Computed values

At the r2SCAN+rVV10 with HSE06 band edges level, R-3m CaCN2(01-12) on R-3m B6O(01-12) shows a valence-band offset (CaCN₂ minus B₆O) of -1.43 eV and a conduction-band offset (CaCN₂ minus B₆O) of 0.62 eV. At the r2SCAN+rVV10 with HSE06 band edges level, Mo0.5W0.5Te2 on WSTe (remark: this method failed a lab check: barrier for holes) shows a valence-band offset (WSTe minus Mo₀.₅W₀.₅Te₂) of 0.262 eV. At the HSE06 with r2SCAN's spin-orbit shift level, the 2D heterostructure WSTe/SnSe₂ (remark: unreliable, as it has next to no gap) shows a calculated energy gap of SnSe₂ of 1.452 eV and a calculated energy gap of WSTe of 1.649 eV. According to r²SCAN, a HfGe/BP (110) stack has an interfacial energy σ of 1.21 J/m2.